Simulation summary

An O atom (bonded to 2 In, 1 Ga and 1 Zn; 3.77 Å from the defect) at an O vacancy (charge +2; the missing O was bonded to 3 In; nearest metals In at 2.2 Å, In at 2.3 Å, In at 2.4 Å, Zn at 2.8 Å and Ga at 3.4 Å) in amorphous InGaZnO4 generated with a cooling rate of 3 K/ps was studied in r2SCAN meta-GGA (remark: not checked against measurements; a learned potential made the glass; includes a lasting rearrangement of the glass; without the cell's charged background, about 0.2 eV higher per unit of positive charge; with the core hole its sign may differ), where its initial-state O 1s binding-energy shift (relative to its element's mean in the defect-free film) equals 0.66 eV and its initial-state O 1s binding-energy shift (relative to the same atom without the defect) equals 0.48 eV.

Within PBEsol + Boltzmann transport, MnP-structured NiSi(010) with 1 N adatom/cell (114 Å² surface cell) (remark: the same calculation in r2SCAN missed its lab check on pure metals) is found to have a diffuseness 1 - p of electron scattering (share of drift momentum lost, 0 if specular) of 0.731, an added resistivity times thickness per surface of a thick film (averaged over current directions) of 15.89 μΩ cm nm, an added resistivity times thickness per surface of a thick film (current along [100]) of 12.76 μΩ cm nm, an added resistivity times thickness per surface of a thick film (current along [001]) of 19.03 μΩ cm nm, a diffuse-scattering cross-section per defect of 38.4 Å² and a rise in resistivity times thickness over the clean surface's, scaled to one defect per nm² of 8.36 μΩ cm nm.

an N dangling bond (backed by two Si) with added H near the interface of nitrided SiO2 on Si(001) (2.0 Å into the amorphous SiO2 from interface 2) was studied in HISS (remark: one site in one model; a lower structure may be missing; the same calculation in HSE06 missed its lab check), where its binding energy (positive if bound) relative to a free H atom (charge 0 before and after) equals 5.23 eV, its binding energy (positive if bound) relative to a free H atom (Fermi level at the VBM of Si) equals 5.23 eV, its binding energy (positive if bound) relative to a free H atom (Fermi level at mid-gap of Si) equals 4.57 eV and its binding energy (positive if bound) relative to a free H atom (Fermi level at the CBM of Si) equals 3.87 eV.

A Ga atom (neighbours O at 1.89, 1.91, 2.04, 2.05 and 2.09 Å; nearest metal Ga at 3.02 Å; 3.66 Å from the defect) at interstitial H (charge +1; as a hydroxyl; nearest metals Ga at 2.4 Å, In at 2.5 Å, Ga at 2.6 Å, In at 2.7 Å and Ga at 2.8 Å) in amorphous In-Ga-O with In:Ga = 1:2 was studied in r2SCAN meta-GGA (remark: such values missed their lab check; a learned potential made the glass), where its quadrupole coupling C_Q of ⁷¹Ga equals 26.1 MHz and its field-gradient asymmetry η equals 0.24.

A vacancy on O's site in monoclinic HfO2 (space group P21/c) (fourfold O site, neutral, 1e20 defects/cm³, averaged over directions) was studied in PBEsol (partly with r2SCAN force constants) + T-matrix and Boltzmann transport (remark: the same calculation in r2SCAN missed its lab check; the host's anharmonic force constants fit less well than usual; a lower structure may have been missed; this charge state may not be the stable one), where its lattice thermal conductivity at 300 K (free paths limited by boundaries to 20 nm) equals 5.13 W/(m K), its lattice thermal conductivity at 300 K (free paths limited by boundaries to 100 nm) equals 8.00 W/(m K) and its lattice thermal conductivity at 300 K (free paths limited by boundaries to 1000 nm) equals 11.1 W/(m K).

Within PBE0-D3(BJ)//ωB97X-D3(BJ), gas-phase negative ion formation via e⁻ + GeBrI → GeBr + I⁻ (remark: not checked against measurements) is found to have a thermochemical threshold energy at 0 K of -0.17 eV.

the gas-phase ligand-exchange reaction Ir(CH2CHCH2)(CO)3 + Si2H6 → IrH(CO)3 + CH2CHCH2SiH2SiH3 was studied in ωB97X-D3(BJ), where its reaction entropy at 298 K and 1 bar equals 43.2 J/(mol K) and its zero-point contribution to the reaction enthalpy equals -2.2 kJ/mol.

An N atom (in C9H24HfN3; bonded to 2 C and Hf) of the adsorbed product of the step Hf(NEtMe)4 → Hf(NEtMe)3* + NEtMe* on bare monoclinic ZrO2(-111) (coverage 0.75 per nm²) was studied in PBEsol ΔSCF on r2SCAN+rVV10 geometries (remark: its lab check passed, but had no case like this; the product may have lower forms), where its core-level N 1s binding energy (from the vacuum level of the adsorbate-free surface, calibrated to one measured line) equals 403.00 eV.

Within harmonic transition-state theory on r2SCAN+rVV10//rev-vdW-DF2, the reaction Si3H8* → SiH3SiH2* + SiH3* on Si-terminated C54-TiSi2(111) precovered with 8.8 Si per nm² (1.36 nm² cell) (remark: the same calculation in rev-vdW-DF2 missed its lab check on clean surfaces' barriers) is found to have a log10 of the forward rate constant in s⁻¹ (200 °C) of 3.2, a log10 of the forward rate constant in s⁻¹ (300 °C) of 4.8, a log10 of the forward rate constant in s⁻¹ (400 °C) of 5.9, a log10 of the backward rate constant in s⁻¹ (300 °C, per site at unit coverages) of -4.4 and a log10 of the reaction probability per collision from the gas (300 °C) of -8.0.

Within r2SCAN-D4//PBE0-D3(BJ), the gas-phase reaction GeF4 + H2S → GeF3(SH) + HF (remark: not checked against measurements) is found to have a reaction enthalpy at 298 K of 3.4 kJ/mol.

the reaction 4 IrAl(s) + IrH(PF3)4(g) → 4 AlF3(s) + 2 Ir2P(s) + IrP2(s) + 1/2 H2(g) was studied in r2SCAN+rVV10//rev-vdW-DF2 (remark: this method missed its lab check, putting depositions too far uphill), where its electronic reaction energy equals -17.80 eV, its reaction free energy with each gas at 1 bar (200 °C) equals -16.41 eV, its reaction free energy with each gas at 1 bar (300 °C) equals -16.12 eV and its reaction free energy with each gas at 1 bar (400 °C) equals -15.83 eV.

An In atom (neighbours O at 2.08, 2.14, 2.16, 2.18 and 2.25 Å; nearest metal In at 3.27 Å; 4.51 Å from the defect) at an O vacancy (charge +1; the missing O was bonded to 2 In and 1 Ga; nearest metals In at 1.9 Å, In at 2.1 Å, Ga at 2.3 Å, In at 3.3 Å and In at 3.7 Å) in a-InGaZnO (In:Ga:Zn = 3:1:2) was studied in r2SCAN meta-GGA (remark: not checked against measurements; a learned potential made the glass; it may ionize in a larger cell; this method's Ga and In couplings were 30 to 70% too small in two measured radicals; the isotropic part lacks core polarization; this form is never the stable one in HSE06), where its isotropic ¹¹⁵In hyperfine coupling equals 141 MHz, its principal ¹¹⁵In hyperfine value (smallest in size) equals 138 MHz, its principal ¹¹⁵In hyperfine value (middle in size) equals 139 MHz and its principal ¹¹⁵In hyperfine value (largest in size) equals 146 MHz.

Within r2SCAN+rVV10, Zr-doped wurtzite Al0.75Sc0.25N with Zr on 6.25% of cation sites and charge-compensating vacancies on 2.08% of cation sites ((0001) film at -2% biaxial strain, one quasi-random Al32Sc12Zr3N48 cell) (remark: this method missed its lab check) is found to have an electromechanical coupling kt² of 14.4 %.

The reaction O-H* + HfCp(NMe2)3 → O-Hf(C5H5)(NMe2)2* + HNMe2 (HfCp(NMe2)3 = (cyclopentadienyl)tris(dimethylamido)hafnium) on a-Ta2O5 with an OH site density of 4.7 sites/nm² (1.27 nm² cell, gas at 10 Pa) was studied in transition-state theory on optB88-vdW//r2SCAN+rVV10 (remark: r2SCAN+rVV10 missed its lab check on sticking probabilities; an upper limit; no saddle was found; one patch of a glass that a learned potential made; the slab has a lower form), where its log10 of the reaction probability per collision (250 °C) equals 0.0.

An In atom (neighbours O at 2.06, 2.06, 2.16 and 2.20 Å; H at 2.05 Å; nearest metal Ga at 3.23 Å; 2.05 Å from the defect) at an O vacancy holding two H (charge 0; as two H on metals; the missing O was bonded to 4 In; nearest metals In at 2.2 Å, In at 2.2 Å, In at 2.2 Å, In at 2.3 Å and In at 3.7 Å) in a-InGaZnO (In:Ga:Zn = 4:1:1) was studied in HSE06 on r2SCAN geometries (remark: such values missed their lab check, which had only other elements; a learned potential made the glass; includes a lasting rearrangement of the glass), where its quadrupole coupling C_Q of ¹¹⁵In equals 219 MHz and its field-gradient asymmetry η equals 0.81.

Within a mean-field microkinetic model on rev-vdW-DF2 (worse than guessing on published processes), Rh-on-Rh(111) thermal ALD (Rh(hfac)(CO)2 → H2O2) (doses: 10 Pa for 2 s then 100 Pa for 10 s, with 5 s purges, hfac: hexafluoroacetylacetonate) (remark: this model missed its lab check; depends on steps whose barriers are unknown; the model has no sink for the precursor's carbon, so any that stays limits growth; no sign that the precursor is stable; rests on which adsorbates are assumed to crowd each other; the precursor may go on decomposing, so the real window may end far lower; the film may be impure) is found to have a highest temperature of the ALD window (scanned from 50 to 400 °C) of 400 °C.

A C atom (in C9H15Pt; bonded to H, 2 C and Pt; one of 4 alike) of the adsorbed product of the step Pt(MeCp)Me3 → C9H15Pt* + H* (Pt(MeCp)Me3 dissociates at a C-H bond of the ring's methyl) on Ru(0001), with a quarter layer of O in hcp hollows (2×2) (coverage 0.99 per nm²) was studied in r2SCAN ΔSCF on r2SCAN+rVV10 geometries (remark: not checked against measurements; the product may have lower forms), where its core-level C 1s binding-energy shift (relative to C bonded to H, 2 C and Pt in gaseous Pt(MeCp)Me3, 1.43, 1.43 and 2.33 Å from its heavy neighbours, after adding the adsorbate-free surface's work function) equals -0.20 eV, its initial-state part of the C 1s shift (relative to C bonded to H, 2 C and Pt in gaseous Pt(MeCp)Me3, 1.43, 1.43 and 2.33 Å from its heavy neighbours, after adding the adsorbate-free surface's work function) equals 1.52 eV and its final-state (screening) part of the C 1s shift (relative to C bonded to H, 2 C and Pt in gaseous Pt(MeCp)Me3, 1.43, 1.43 and 2.33 Å from its heavy neighbours, after adding the adsorbate-free surface's work function) equals -1.72 eV.

The etch step (*Ge)2(*SiH)SiH + HCl(g) → (*Ge)2SiHCl + *SiH2 (HCl breaking the Si-Si dimer bond; Ge in place of two of the site's Si neighbours) on Si(100)-(2×1), with one H on each dimer atom (1.18 nm² cell) was studied in r2SCAN+rVV10, where its Si-Cl distance at the transition state (a bond that the reaction forms) equals 3.13 Å, its Si-H distance at the transition state (a bond that the reaction forms) equals 1.71 Å, its Cl-H distance at the transition state (a bond that the reaction breaks) equals 1.92 Å, its Si-Si distance at the transition state (a bond that the reaction breaks) equals 2.90 Å and its lower bound on the transition state's imaginary frequency equals 589 cm-1.

Within harmonic transition-state theory on RPBE//rev-vdW-DF2, the reaction chain-C6* → 2 CCC* on Si-terminated MnP-type RhSi(011) (axes b < a < c) (chain-C6: a chain of bare carbon atoms) is found to have a log10 of the forward rate constant in s⁻¹ (200 °C) of -5.1, a log10 of the forward rate constant in s⁻¹ (300 °C) of -2.0, a log10 of the forward rate constant in s⁻¹ (400 °C) of 0.1 and a log10 of the backward rate constant in s⁻¹ (300 °C, per site at unit coverages) of 9.3.

The band of the Al-F stretch of F bonded to two Al (mixed with the skeletal bend at Al bonded to three F and three O; motion of the slab's own bonds; 20 modes per cell) on fluorinated α-Al2O3(0001), with 15.3 bridging F per nm² (1.4 nm² cell) was studied in r2SCAN+rVV10 (remark: not checked against measurements), where its infrared intensity (per cell, field normal to the surface) equals 0.0 km/mol.

An In atom (bonded to 4 As at 2.63 to 2.64 Å; 6.7 Å into the InAs from the interface) in a stack of Al2O3-covered, indium-terminated InAs(001) was studied in r2SCAN ΔSCF on HSE06 geometries (remark: atoms' shifts narrowly missed their lab check; one small model of the interface), where its core-level In 3d binding-energy shift (relative to the mean line inside the InAs) equals 0.00 eV.

Bi adatom on free-standing graphene with a tetravacancy (one C and its three nearest neighbours removed) was studied in r2SCAN+rVV10 (remark: not checked against measurements; assumes that the spin changes freely), where its barrier to pass through the sheet from where it lands equals 2.13 eV.

rutile-type TiO2 ((111) film at -1% biaxial strain, space group C2/m, the ideal rutile cell's axes a ≤ b) was studied in r2SCAN+rVV10 (remark: this method missed its lab check; r2SCAN+rVV10 missed a lab check of how strain shifts anatase's soft mode; undoped rutile TiO2 comes out much too soft), where its soft-mode frequency along a equals 84 cm-1, its soft-mode frequency along b equals 84 cm-1, its soft-mode frequency along c equals 84 cm-1, its soft-mode share of the ionic permittivity along a equals 0.21, its soft-mode share of the ionic permittivity along b equals 0.21 and its soft-mode share of the ionic permittivity along c equals 0.27.

Within CCSD(T)//ωB97X-D3(BJ), the gas-phase ion-pair formation e⁻ + SiOBr2 → SiBr2⁺ + O⁻ + e⁻ (remark: not checked against measurements) is found to have a thermochemical threshold energy at 0 K of 13.33 eV.

The reaction SiH2Cl2(g) + H* → SiH2Cl* + HCl(g) (exchange with a surface group; the two bonds swap partners) at a surface C atom at a step's edge on H-terminated 4H-SiC(0001) with bilayer steps (2.62 nm² cell) was studied in RPBE//r2SCAN+rVV10 (remark: not checked against measurements), where its adsorption energy before reaction (negative if bound) equals 0.17 eV, its reaction energy (from the separated reactants to the separated products) equals 1.68 eV, its reaction energy (from the separated reactants to the adsorbed products, before desorption) equals 1.78 eV and its desorption energy of the gaseous product equals -0.10 eV.

Ni(tmeda)Cl2 adsorbed on Al/Ni-terminated NiAl(110) (tmeda: tetramethylethylenediamine) was studied in optB88-vdW//rev-vdW-DF2 (remark: the same calculation in rev-vdW-DF2 missed its lab check on binding energies), where its harmonic free energy of adsorption at 10 Pa (200 °C) equals -0.49 eV, its harmonic free energy of adsorption at 10 Pa (300 °C) equals -0.24 eV and its harmonic free energy of adsorption at 10 Pa (400 °C) equals 0.02 eV.

Within HSE06+rVV10 on r2SCAN+rVV10 geometries, one Al atom on free-standing monolayer 1H-MoS2 with two neighbouring empty S columns (remark: the same calculation in r2SCAN+rVV10 missed its lab check) is found to have a binding energy (at its deepest site, against the free atom, positive if bound) of 3.62 eV, an energy relative to the free atom (at the transition state for passing through) of -2.60 eV, an energy relative to an adatom on the pristine sheet (at its deepest site) of -1.93 eV and an energy relative to an adatom on the pristine sheet (at the transition state for passing through) of -0.91 eV.

The reaction Sn* + F* + H2(g) → SnH* + HF(g) at a top Sn atom (originally bonded to 6 F) on SnF4(001) surface (1.65 nm² cell) was studied in HSE06-D3(BJ)//r2SCAN+rVV10 (remark: not checked against measurements; a state may be metastable), where its reaction energy of the ligand's uptake equals -0.06 eV.

substitutional aluminum (Al_In) near the interface in an amorphous HfO2-on-In3GaZn2O8 stack, both layers amorphous (1.5 Å into the amorphous In3GaZn2O8 from interface 1) was studied in HISS (remark: one site in one model; includes a wider rearrangement of the stack; the same calculation in HSE06 missed its lab check), where its transition level above valence band of amorphous In3GaZn2O8 (+2/0) equals 1.34 eV.

Within scalar-relativistic r2SCAN, an isolated neutral Sb–Hf atom pair (lowest electronic state found, classical scattering by the repulsive part of the potential, Hf striking Sb at rest, by laboratory energy) (remark: not checked against measurements) is found to have a nuclear stopping cross section (at 247 eV) of 668 eV Å², a nuclear stopping cross section (at 740 eV) of 1280 eV Å², a nuclear stopping cross section (at 2466 eV) of 2440 eV Å² and a nuclear stopping cross section (at 7398 eV) of 4120 eV Å².

Within HSE06+rVV10 on r2SCAN+rVV10 geometries, lone vanadium adatom on suspended monolayer 1H-WS2 with a tungsten monovacancy (where it lands, in a periodic sheet of 80 atoms) is found to have a highest filled level relative to the vacuum (on the atom's side) of -5.40 eV and a lowest empty level relative to the vacuum (on the atom's side) of -4.83 eV.

Within DFT (PBEsol), 4H-type GdAlO3 (stress-free) (remark: not checked against measurements; the 4H hexagonal cell's phonons weren't tested) is found to have an energy relative to the perovskite phase of 553.5 meV per formula unit.